{"compound": "a-Ga-Zn-O (cation ratio Ga:Zn = 5:1)", "system": "O atom (neighbours Ga at 1.82 Å (which has 4 O), Zn at 1.95 Å (4 O), Ga at 2.01 Å (4 O); 2.88 Å from the defect) at an O vacancy (charge 0; the missing O was bonded to 3 Ga; nearest metals Ga at 1.5 Å, Ga at 1.5 Å, Ga at 2.0 Å, Ga at 3.2 Å and Zn at 3.3 Å)", "method": "r2SCAN with half a core hole", "remark": "such values missed their lab check; a learned potential made the glass", "shift of the onset of the O K-edge absorption (relative to the same atom without the defect) [eV]": -1.02, "shift of the centroid of the O K-edge absorption (relative to the same atom without the defect) [eV]": -0.32}
{"compound": "a-In-Zn-O (cation ratio In:Zn = 5:1)", "system": "O atom (of a hydroxyl; neighbours Zn at 2.02 Å (which has 4 O), In at 2.18 Å (6 O), In at 2.37 Å (6 O); H at 0.992 Å; 0.99 Å from the defect) at interstitial H (charge +1; as a hydroxyl; nearest metals Zn at 2.4 Å, In at 2.6 Å, In at 2.7 Å, In at 3.0 Å and In at 3.1 Å)", "method": "r2SCAN with half a core hole", "remark": "such values missed their lab check; a learned potential made the glass", "shift of the onset of the O K-edge absorption (relative to the same atom without the defect) [eV]": 1.71, "shift of the centroid of the O K-edge absorption (relative to the same atom without the defect) [eV]": 1.55}
{"compound": "amorphous Ga-Zn oxide (Ga:Zn = 2:1)", "system": "O atom (neighbours Ga at 1.90 Å (which has 4 O), Zn at 1.98 Å (4 O), Zn at 2.05 Å (4 O), Zn at 2.10 Å (4 O); 1.75 Å from the defect) at an O vacancy (charge +2; the missing O was bonded to 2 Ga and 2 Zn; nearest metals Ga at 1.8 Å, Zn at 2.3 Å, Zn at 2.6 Å, Ga at 2.6 Å and Zn at 3.0 Å)", "method": "r2SCAN with a full core hole", "remark": "such values missed their lab check; a learned potential made the glass; includes a lasting rearrangement of the glass", "shift of the onset of the O K-edge absorption (relative to the same atom without the defect) [eV]": 0.38, "shift of the centroid of the O K-edge absorption (relative to the same atom without the defect) [eV]": -0.71}
{"compound": "amorphous In-Ga-Zn-O (In:Ga:Zn = 1:3:2)", "system": "O atom (neighbours Ga at 1.86 Å (which has 4 O), Ga at 2.04 Å (5 O), Zn at 2.14 Å (5 O), In at 2.41 Å (6 O); 2.33 Å from the defect) at an O vacancy (charge +2; the missing O was bonded to 2 Ga and 1 Zn; nearest metals Ga at 2.0 Å, Zn at 2.2 Å, Ga at 2.2 Å, Ga at 2.9 Å and Ga at 2.9 Å)", "method": "LAK with a full core hole on r2SCAN geometries", "remark": "such values missed their lab check; a learned potential made the glass", "shift of the onset of the O K-edge absorption (relative to the same atom without the defect) [eV]": 0.16, "shift of the centroid of the O K-edge absorption (relative to the same atom without the defect) [eV]": -0.14}
{"compound": "low-density amorphous InGaZnO4 (4.75 g/cm³)", "system": "O atom (neighbours Ga at 1.77 Å (which has 4 O), Ga at 1.79 Å (4 O); 2.46 Å from the defect) at an O vacancy (charge 0; the missing O was bonded to 1 In, 2 Ga and 1 Zn; nearest metals Ga at 1.6 Å, In at 2.1 Å, Ga at 2.2 Å, Zn at 2.5 Å and Ga at 2.9 Å)", "method": "LAK with a full core hole on r2SCAN geometries", "remark": "such values missed their lab check; a learned potential made the glass", "shift of the onset of the O K-edge absorption (relative to the same atom without the defect) [eV]": -1.08, "shift of the centroid of the O K-edge absorption (relative to the same atom without the defect) [eV]": -0.27}
{"compound": "amorphous-phase In2O3", "system": "O atom (of a hydroxyl; neighbours In at 2.11 Å (which has 6 O), In at 2.20 Å (6 O), In at 2.33 Å (6 O); H at 0.974 Å; 0.97 Å from the defect) at interstitial H (charge +1; as a hydroxyl; nearest metals In at 2.5 Å, In at 2.6 Å, In at 2.6 Å, In at 3.0 Å and In at 3.4 Å)", "method": "LAK with a full core hole on r2SCAN geometries", "remark": "such values missed their lab check; a learned potential made the glass", "shift of the onset of the O K-edge absorption (relative to the same atom without the defect) [eV]": 2.64, "shift of the centroid of the O K-edge absorption (relative to the same atom without the defect) [eV]": 0.84}
{"compound": "amorphous In-Zn oxide (In:Zn = 2:1)", "system": "O atom (neighbours In at 2.13 Å (which has 5 O), In at 2.22 Å (5 O), In at 2.25 Å (5 O), In at 2.31 Å (6 O); 2.76 Å from the defect) at an O vacancy (charge +2; the missing O was bonded to 3 In; nearest metals In at 2.2 Å, In at 2.2 Å, In at 2.8 Å, In at 3.3 Å and In at 3.6 Å)", "method": "r2SCAN with a full core hole", "remark": "such values missed their lab check; a learned potential made the glass; includes a lasting rearrangement of the glass", "shift of the onset of the O K-edge absorption (relative to the same atom without the defect) [eV]": -0.55, "shift of the centroid of the O K-edge absorption (relative to the same atom without the defect) [eV]": 0.05}
{"compound": "a-In-Ga-O (cation ratio In:Ga = 3:1)", "system": "O atom (neighbours Ga at 1.91 Å (which has 5 O), In at 2.07 Å (5 O), In at 2.17 Å (5 O); 2.17 Å from the defect) at an O vacancy (charge 0; the missing O was bonded to 3 In and 1 Ga; nearest metals In at 1.8 Å, In at 2.0 Å, Ga at 2.1 Å, In at 2.7 Å and Ga at 3.7 Å)", "method": "r2SCAN with half a core hole", "remark": "such values missed their lab check; a learned potential made the glass; it may ionize in a larger cell", "shift of the onset of the O K-edge absorption (relative to the same atom without the defect) [eV]": -0.29, "shift of the centroid of the O K-edge absorption (relative to the same atom without the defect) [eV]": -0.45}
{"compound": "amorphous In-Ga oxide (In:Ga = 1:5)", "system": "O atom (of a hydroxyl; neighbours Ga at 1.88 Å (which has 4 O), In at 2.14 Å (6 O); H at 0.973 Å; 0.97 Å from the defect) at interstitial H (charge +1; as a hydroxyl; nearest metals Ga at 2.4 Å, Ga at 2.6 Å, In at 2.7 Å, Ga at 2.9 Å and Ga at 3.6 Å)", "method": "LAK with a full core hole on r2SCAN geometries", "remark": "such values missed their lab check; a learned potential made the glass", "shift of the onset of the O K-edge absorption (relative to the same atom without the defect) [eV]": 1.64, "shift of the centroid of the O K-edge absorption (relative to the same atom without the defect) [eV]": 0.71}
{"compound": "a-Ga-Zn-O (cation ratio Ga:Zn = 1:5)", "system": "O atom (of a hydroxyl; neighbours Zn at 1.98 Å (which has 4 O), Zn at 2.02 Å (4 O), Zn at 2.03 Å (4 O); H at 1.008 Å; 1.01 Å from the defect) at interstitial H (charge +1; as a hydroxyl; nearest metals Zn at 2.4 Å, Zn at 2.5 Å, Zn at 2.5 Å, Zn at 2.6 Å and Zn at 2.6 Å)", "method": "r2SCAN with a full core hole", "remark": "such values missed their lab check; a learned potential made the glass", "shift of the onset of the O K-edge absorption (relative to the same atom without the defect) [eV]": 2.12, "shift of the centroid of the O K-edge absorption (relative to the same atom without the defect) [eV]": 0.96}
{"compound": "amorphous In-Ga-Zn oxide (In:Ga:Zn = 10:1:1)", "system": "hydroxyl's O at interstitial H (charge +1)", "method": "r2SCAN with half a core hole", "remark": "such values missed their lab check; a learned potential made the glass; some sites aren't minima in HSE06; some sites include a lasting rearrangement of the glass", "shift of the onset of the O K-edge absorption (relative to the same atom without the defect, mean over the 6 sites where it's bonded to 2 In) [eV]": 2.04, "shift of the onset of the O K-edge absorption (relative to the same atom without the defect, mean over the 7 sites where it's bonded to 2 In and 1 Zn) [eV]": 2.32, "shift of the onset of the O K-edge absorption (relative to the same atom without the defect, mean over the 13 sites where it's bonded to 3 In) [eV]": 2.14, "shift of the centroid of the O K-edge absorption (relative to the same atom without the defect, mean over 28 sites) [eV]": 1.51, "shift of the centroid of the O K-edge absorption (relative to the same atom without the defect, lowest of 28 sites) [eV]": 1.16, "shift of the centroid of the O K-edge absorption (relative to the same atom without the defect, highest of 28 sites) [eV]": 2.05}
{"compound": "a-Ga-Zn-O (cation ratio Ga:Zn = 1:1)", "system": "O atom (of a hydroxyl; neighbours Ga at 1.88 Å (which has 4 O), Ga at 1.90 Å (4 O); H at 1.003 Å; 1.0 Å from the defect) at interstitial H (charge +1; as a hydroxyl; nearest metals Ga at 2.4 Å, Ga at 2.5 Å, Zn at 2.8 Å, Zn at 2.8 Å and Ga at 3.0 Å)", "method": "r2SCAN with a full core hole", "remark": "such values missed their lab check; a learned potential made the glass", "shift of the onset of the O K-edge absorption (relative to the same atom without the defect) [eV]": 2.58, "shift of the centroid of the O K-edge absorption (relative to the same atom without the defect) [eV]": 1.14}